First-principles data

- tungsten replacing one host atom in the outermost plane of the copper (111) surface: rev-vdW-DF2 height h of W above the top atoms of the bare surface -0.04 Å, W displacement from the ideal lattice site 0.04 Å, shortest d(W–Cu) 2.54 Å, Bader charge of the tungsten atom 0.44 e, maximum displacement of the host atoms 0.06 Å
- W in place of one Co atom 3.8 Å below the Co/Si-terminated CoSi2(110) surface: rev-vdW-DF2 (remark: metastable, as the impurity lies lower away from the site) height h of W above the top atoms of the bare surface -3.26 Å, W displacement from the ideal lattice site 0.53 Å, shortest d(W–Si) 2.49 Å, Bader charge of the tungsten atom -0.07 e, maximum displacement of the host atoms 0.76 Å
- W in place of one Mo atom 4.0 Å below the stepped Mo(321) surface: rev-vdW-DF2 height h of W above the top atoms of the bare surface -4.00 Å, W displacement from the ideal lattice site 0.00 Å, shortest d(W–Mo) 2.72 Å, Bader charge of the tungsten atom -0.14 e, maximum displacement of the host atoms 0.01 Å
- W in place of one Si atom in the top plane of the Mo/Si-terminated tetragonal MoSi2(110) surface: rev-vdW-DF2 height h of W above the top atoms of the bare surface 0.13 Å, W displacement from the ideal lattice site 0.13 Å, shortest d(W–Si) 2.57 Å, shortest d(W–Mo) 2.64 Å, Bader charge of the tungsten atom 0.24 e, maximum displacement of the host atoms 0.15 Å
- one W atom replacing one Sc atom 4.8 Å under the Sc-terminated (010) face of ScSi, axes c < a < b: rev-vdW-DF2 (remark: run without spin, though it may be magnetic) height h of W above the top atoms of the bare surface -4.94 Å, W displacement from the ideal lattice site 0.12 Å, shortest d(W–Si) 2.61 Å, Bader charge of the tungsten atom 0.11 e, maximum displacement of the host atoms 0.25 Å
- W in place of one N atom in the top plane of the N-terminated ε-TaN(10-11) surface, optimized geometry has W off its nominal site: rev-vdW-DF2 height h of W above the top atoms of the bare surface 0.68 Å, W displacement from the ideal lattice site 1.16 Å, shortest d(W–N) 2.21 Å, shortest d(W–Ta) 2.52 Å, Bader charge of the tungsten atom -0.32 e, maximum displacement of the host atoms 0.17 Å
- W incorporated at one Ru lattice site in the surface plane of RuAl(110) with mixed Al–Ru termination: rev-vdW-DF2 height h of W above the top atoms of the bare surface -0.29 Å, W displacement from the ideal lattice site 0.27 Å, shortest d(W–Ru) 2.51 Å, shortest d(W–Al) 2.62 Å, Bader charge of the tungsten atom -0.15 e, maximum displacement of the host atoms 0.29 Å
- W in place of one Si atom in the top plane of the Si-terminated PtSi(011) surface, axes b < a < c, W relaxes off the site: rev-vdW-DF2 height h of W above the top atoms of the bare surface -1.54 Å, W displacement from the ideal lattice site 1.63 Å, shortest d(W–Si) 2.44 Å, shortest d(W–Pt) 2.57 Å, Bader charge of the tungsten atom 0.66 e, maximum displacement of the host atoms 0.99 Å
- W substituting for one Ir atom 2.2 Å beneath the stepped Ir(211) surface: rev-vdW-DF2 height h of W above the top atoms of the bare surface -2.17 Å, W displacement from the ideal lattice site 0.08 Å, shortest d(W–Ir) 2.58 Å, Bader charge of the tungsten atom 1.25 e, maximum displacement of the host atoms 0.04 Å
- W substituting for one Nb atom at a depth of 4.1 Å in Si-terminated NbSi2(10-12): rev-vdW-DF2 height h of W above the top atoms of the bare surface -4.15 Å, W displacement from the ideal lattice site 0.02 Å, shortest d(W–Si) 2.60 Å, Bader charge of the tungsten atom 0.16 e, maximum displacement of the host atoms 0.04 Å
- W in place of one Al atom 2.2 Å below the Al/Rh-terminated RhAl(110) surface: rev-vdW-DF2 height h of W above the top atoms of the bare surface -2.05 Å, W displacement from the ideal lattice site 0.13 Å, shortest d(W–Rh) 2.47 Å, Bader charge of the tungsten atom 0.96 e, maximum displacement of the host atoms 0.11 Å
- substitutional W atom in the topmost atomic layer of the stepped Ru(10-15) surface: rev-vdW-DF2 height h of W above the top atoms of the bare surface -0.03 Å, W displacement from the ideal lattice site 0.05 Å, shortest d(W–Ru) 2.49 Å, Bader charge of the tungsten atom 0.60 e, maximum displacement of the host atoms 0.04 Å
- W_Ti defect 4.5 Å below the Ti(0001) surface: rev-vdW-DF2 (remark: magnetic, but relaxed without spin) height h of W above the top atoms of the bare surface -4.49 Å, W displacement from the ideal lattice site 0.04 Å, shortest d(W–Ti) 2.85 Å, Bader charge of the tungsten atom -2.30 e, maximum displacement of the host atoms 0.06 Å
- W_Ti defect 1.1 Å beneath the Si/Ti-terminated (0001) surface of Ti5Si3: rev-vdW-DF2 height h of W above the top atoms of the bare surface -1.18 Å, W displacement from the ideal lattice site 0.05 Å, shortest d(W–Si) 2.55 Å, shortest d(W–Ti) 2.67 Å, Bader charge of the tungsten atom -0.06 e, maximum displacement of the host atoms 0.06 Å
- W in place of one Al atom 5.4 Å below the Al-terminated Al3Ti(110) surface: rev-vdW-DF2 height h of W above the top atoms of the bare surface -5.33 Å, W displacement from the ideal lattice site 0.03 Å, shortest d(W–Al) 2.72 Å, shortest d(W–Ti) 2.80 Å, Bader charge of the tungsten atom -2.20 e, maximum displacement of the host atoms 0.07 Å
- NiAl(110) slab with one W atom substituted at the Al site 2.1 Å below its Al/Ni-terminated surface: rev-vdW-DF2 height h of W above the top atoms of the bare surface -2.05 Å, W displacement from the ideal lattice site 0.08 Å, shortest d(W–Ni) 2.41 Å, shortest d(W–Al) 2.91 Å, Bader charge of the tungsten atom 0.37 e, maximum displacement of the host atoms 0.07 Å
- Si/Ti-terminated C54-TiSi2(131) with one Ti atom at 0.6 Å depth replaced by W, shortest axis a, longest axis c: rev-vdW-DF2 height h of W above the top atoms of the bare surface -0.74 Å, W displacement from the ideal lattice site 0.13 Å, shortest d(W–Si) 2.51 Å, Bader charge of the tungsten atom 0.03 e, maximum displacement of the host atoms 0.08 Å
- Ru/Si-terminated RuSi(110) (CsCl structure) with one Si atom at a depth of 4.2 Å replaced by W: rev-vdW-DF2 height h of W above the top atoms of the bare surface -4.14 Å, W displacement from the ideal lattice site 0.08 Å, shortest d(W–Ru) 2.51 Å, shortest d(W–Si) 2.94 Å, Bader charge of the tungsten atom 0.96 e, maximum displacement of the host atoms 0.14 Å
- W_Si defect 3.0 Å beneath the Co/Si-terminated (100) surface of CoSi: rev-vdW-DF2 height h of W above the top atoms of the bare surface -2.95 Å, W displacement from the ideal lattice site 0.04 Å, shortest d(W–Co) 2.41 Å, shortest d(W–Si) 2.69 Å, Bader charge of the tungsten atom 0.72 e, maximum displacement of the host atoms 0.17 Å
- W_Rh defect 5.2 Å below the Rh(110) surface: rev-vdW-DF2 height h of W above the top atoms of the bare surface -5.24 Å, W displacement from the ideal lattice site 0.01 Å, shortest d(W–Rh) 2.64 Å, Bader charge of the tungsten atom 1.08 e, maximum displacement of the host atoms 0.05 Å
- tungsten replacing one aluminum atom in the outermost layer of the (110) surface of CoAl terminated by aluminum and cobalt: rev-vdW-DF2 height h of W above the top atoms of the bare surface -0.10 Å, W displacement from the ideal lattice site 0.10 Å, shortest d(W–Co) 2.43 Å, shortest d(W–Al) 2.86 Å, Bader charge of the tungsten atom 0.27 e, maximum displacement of the host atoms 0.10 Å
- one W atom replacing one Si atom 0.4 Å under the Si-terminated (021) face of ZrSi2, axes c < a < b, W relaxes off the site: rev-vdW-DF2 (remark: a host atom moved far off its site) height h of W above the top atoms of the bare surface -2.11 Å, W displacement from the ideal lattice site 1.70 Å, shortest d(W–Si) 2.38 Å, shortest d(W–Zr) 2.81 Å, Bader charge of the tungsten atom -0.55 e, maximum displacement of the host atoms 1.38 Å
- W substituting for one Ir atom at a depth of 0.6 Å in Si-terminated IrSi(011), lattice constants ordered b < a < c: rev-vdW-DF2 height h of W above the top atoms of the bare surface -0.27 Å, W displacement from the ideal lattice site 0.35 Å, shortest d(W–Si) 2.42 Å, shortest d(W–Ir) 2.55 Å, Bader charge of the tungsten atom 0.39 e, maximum displacement of the host atoms 0.36 Å